Formula, Symmetry, System, Functional, Result
Sc3MgNi4, R-3m, (11-20)-oriented surface, the study of adsorption in BEEF-vdW (on RPBE's structures), BEEF-vdW ensemble spread in ΔE_ads(OH) 0.24 eV; standard deviation of the chlorine adsorption energy over the BEEF-vdW ensemble 0.20 eV; standard deviation of E_ads(Cl) − E_ads(OH) over the BEEF-vdW ensemble 0.11 eV
CuSn2As3, I-4m2, (103)-oriented surface, the study of adsorption in BEEF-vdW (on RPBE's structures), BEEF-vdW ensemble spread in ΔE_ads(OH) 0.11 eV